Computed values

Compound	Case	Theory	Remark	Result
gaseous MnCp(NH2)⁺	quintet, cation of: amido(cyclopentadienyl)manganese	ωB97X-D3(BJ)	-	length of the shortest bond between central Mn and ligand C 2.224 Å; center-to-ligand d_max(Mn–C) 2.267 Å; interatomic distance d(Mn-N) 1.825 Å; Cp(centroid)–Mn–N angle 180 deg
gaseous MnMe(CO)4⁻	doublet, anion of: tetracarbonyl(methyl)manganese	ωB97X-D3(BJ)	-	length of the shortest bond between central Mn and ligand C 1.791 Å; center-to-ligand d_max(Mn–C) 2.120 Å; smallest C–Mn–C bond angle 84 deg; largest angle subtended at Mn by two C atoms 164 deg
gaseous MnMe(CO)3⁺	sextet, cation of: tricarbonyl(methyl)manganese	ωB97X-D3(BJ)	a ground state's spin is unsure	length of the shortest bond between central Mn and ligand C 2.018 Å; center-to-ligand d_max(Mn–C) 2.343 Å; smallest C–Mn–C bond angle 100 deg; largest angle subtended at Mn by two C atoms 118 deg
gaseous Mn(CF3)(CO)5	-	PBE0-D3(BJ)	-	shortest Mn-C distance, centre to ligand 1.826 Å; max. Mn-C bond length (central atom to ligand) 2.085 Å; intrinsic atomic orbital charge on the central Mn 0.44 e; Bader charge of the central Mn atom 1.01 e
gaseous Mn(allyl)2⁺	quintet, rearranged, cation of: bis(allyl)manganese	ωB97X-D3(BJ)	-	shortest manganese–carbon distance 2.141 Å